Calculated properties

| Formula | Case | Functional | Remark | ΔE<sub>B</sub>(Sn 3d) relative to Sn_In (q = +1) [eV] | Initial-state contribution to the Sn 3d core-level shift relative to substitutional Sn on the In site in charge state +1 [eV] | Sn 3d XPS shift due to final-state effects (referenced to tin substituting for indium in the +1 charge state) [eV] |
|---|---|---|---|---|---|---|
| cubic In<sub>2</sub>O<sub>3</sub> | nitrogen-tin pair (N<sub>O</sub>–Sn<sub>In</sub>), charge 0, on the In site with 6 O at 2.18 Å, atom: Sn with 1 N at 2.07 Å and 5 O at 2.12 to 2.13 Å, part of the defect | r2SCAN ΔSCF | such values missed their lab check, which had only other elements | -0.73 | -0.61 | -0.12 |